{"formula": "ScNbC2", "sg": "R-3m", "xc": "r2SCAN", "formation energy [eV per atom]": -0.75}
{"formula": "Sc2TiRe3", "sg": "R-3m", "xc": "r2SCAN", "shear modulus [GPa]": 59, "Young's modulus [GPa]": 159}
{"formula": "Al2BiAs", "sg": "I-42d", "xc": "r2SCAN+rVV10", "net magnetic moment [μB per atom]": 0.00}
{"formula": "trigonal La2 S2 Se1", "sg": "#164", "xc": "r2SCAN", "electronic permittivity": 6.33, "lowest optical vibration at Γ [cm⁻¹]": 77, "highest vibration at Γ, with the longitudinal shift [cm⁻¹]": 312}
{"formula": "Sn2Te3", "sg": "R-3m", "xc": "r2SCAN", "calculated band gap [eV]": 0.00}
{"formula": "monoclinic As4 Nb12 Te12 Tl1", "sg": "#8", "xc": "r2SCAN+rVV10", "net magnetic moment [μB per atom]": 0.00}
{"formula": "orthorhombic Mg1 Ru1 Sn2", "sg": "#63", "xc": "r2SCAN", "bulk modulus [GPa]": 93}
{"formula": "Sc5SeS4", "sg": "R-3m", "xc": "r2SCAN", "phonon-limited resistivity at 300 K along the best direction in r2SCAN [μΩ cm]": 42.94, "ratio of the highest to the lowest resistivity by direction in r2SCAN": 1.54, "phonon-limited resistivity at 77 K by Ziman's formula in r2SCAN [μΩ cm]": 7.84, "rise of the phonon-limited resistivity with temperature at 300 K in r2SCAN [% per K]": 0.361, "Drude lifetime of the electrons at 300 K in r2SCAN [fs]": 4.1, "plasma energy in r2SCAN [eV]": 4.94}
{"formula": "orthorhombic B6 Hf3 Ta2", "sg": "#65", "xc": "r2SCAN", "volume [Å³ per atom]": 11.4}
{"formula": "chalcopyrite AgInS2", "sg": "#122", "xc": "HSE06", "complexity factor of the holes in HSE06": 1.1, "hole mass in HSE06, in the lightest direction [mₑ]": 0.55, "hole mass in HSE06, in the heaviest direction [mₑ]": 1.04, "least vertical distance from the holes' band to the next, near its edge, in HSE06 [eV]": 0.10, "assured complexity factor of the holes in HSE06": 1.1, "assured density-of-states mass of the holes in HSE06 [mₑ]": 0.86}
{"formula": "chalcopyrite ZnSiP2", "sg": "#122", "xc": "r2SCAN+rVV10", "formation energy [eV per atom]": -0.40, "lab value": "formation enthalpy -123.9 kJ/mol"}
{"formula": "trigonal Sb1 Te1", "sg": "#164", "xc": "optB86b-vdW", "net magnetic moment [μB per atom]": 0.00}
{"formula": "Rh3Te4", "sg": "C2/m", "xc": "r2SCAN+rVV10", "volume [Å³ per atom]": 21.9}
{"formula": "orthorhombic In2 Ir1 Sr1", "sg": "#63", "xc": "r2SCAN", "spin polarisation of the current, negative for the minority spin [%]": 0.00, "lowest plasma frequency of any direction [eV]": 2.82, "highest plasma frequency of any direction [eV]": 4.76, "resistivity times mean free path [10⁻¹⁶ Ω m²]": 17.6, "resistivity times mean free path, along the best axis [10⁻¹⁶ Ω m²]": 13.2, "resistivity times mean free path, along the worst axis [10⁻¹⁶ Ω m²]": 34.8}
{"formula": "rhombohedral Br8 Mn3 Rb2", "sg": "#166", "xc": "r2SCAN+U+rVV10", "formation energy [eV per atom]": -1.46}
{"formula": "monoclinic Mg3 O4 V1", "sg": "#13", "xc": "r2SCAN+U", "free path beyond which half of the heat is carried at 300 K by the Boltzmann equation in r2SCAN+U [nm]": 43.8, "share of the heat-carrying phonons' scattering that is by four-phonon collisions at 300 K by the Boltzmann equation in r2SCAN+U [%]": 5.6}
{"formula": "rhombohedral Mo2 O9 Ra3", "sg": "#167", "case": "temperature: 900, bands: hse06, carriers: electrons, doping: 19", "xc": "perturbation theory (r2SCAN)", "electronic permittivity, as AMSET was given it": 4.1}
{"formula": "orthorhombic Lu2 Pb1 Se4", "sg": "#62", "xc": "r2SCAN", "electronic permittivity": 8.24, "lowest optical vibration at Γ [cm⁻¹]": 18, "highest vibration at Γ, with the longitudinal shift [cm⁻¹]": 220}
{"formula": "tetragonal Ge4 W3(110) slab", "sg": "#139", "xc": "r2SCAN", "work function [eV]": 4.39}
{"formula": "YZr", "sg": "Pbcm", "xc": "PBEsol", "density [g/cm³]": 5.59, "energy above competing phases [meV/atom]": 45, "states at Fermi level [per eV per atom]": 1.16}
{"formula": "rhombohedral Cd2 Eu1 I6", "sg": "#166", "xc": "r2SCAN+rVV10", "density [g/cm³]": 5.48, "energy above competing phases [meV/atom]": 19, "cohesive energy [eV/atom]": 2.58}
{"formula": "trigonal As3 Se2 Te1", "sg": "#164", "xc": "r2SCAN+rVV10", "shear modulus [GPa]": 25, "Young's modulus [GPa]": 62}
{"formula": "tetragonal As4 Be2 Si1 Sn1", "sg": "#82", "xc": "harmonic phonons in HSE06 (as a correction to r2SCAN's)", "mean phonon frequency by HSE06 [cm⁻¹]": 274, "zero-point energy by HSE06 [meV per atom]": 50.9, "lowest phonon among the waves that double the cell (negative if imaginary) by HSE06 [cm⁻¹]": 69, "top of the phonon spectrum by HSE06 [cm⁻¹]": 568, "root-mean-square displacement of Sn along one axis at 0 K by HSE06 [Å]": 0.0361, "mean force constant of Sn by HSE06 [N/m]": 199}
{"formula": "orthorhombic In3 Mg4", "sg": "#71", "xc": "r2SCAN", "redness a* less yellowness b*": -1.9}
{"formula": "Sc5Ge2Bi2", "sg": "Cmce", "xc": "r2SCAN", "shear modulus [GPa]": 44, "Young's modulus [GPa]": 110}
{"formula": "tetragonal Ag2 Be1 Ge1 O4", "sg": "#82", "xc": "HISS", "calculated band gap by HISS [eV]": 3.10, "calculated excess of the least direct gap over the band gap by HISS [eV]": 0.33}
{"formula": "orthorhombic Al2 As1 Ca3 Ge1", "sg": "#44", "xc": "linear response in PBEsol", "electron-phonon coupling λ": 0.73}
{"formula": "ZrSiPo", "sg": "P4/nmm", "xc": "rev-vdW-DF2", "net magnetic moment [μB per atom]": 0.00}
{"formula": "orthorhombic O14 Ra1 Ta8", "sg": "#55", "case": "temperature: 600, bands: hse06, carriers: holes, doping: 19", "xc": "strained cells' levels (r2SCAN, without spin-orbit coupling)", "holes' deformation potential [eV]": 1.4}
{"formula": "orthorhombic Ca5 N5 P1", "sg": "#57", "xc": "r2SCAN", "shear modulus [GPa]": 61, "Young's modulus [GPa]": 153}
{"formula": "tetragonal Cu3 Ge1 Se4(102) slab", "sg": "#121", "xc": "r2SCAN+rVV10", "work function [eV]": 5.30}
{"formula": "HfZr5N6", "sg": "C2/m", "xc": "isotropic Eliashberg theory in r2SCAN", "superconducting temperature by isotropic Eliashberg theory in r2SCAN [K]": 12.5}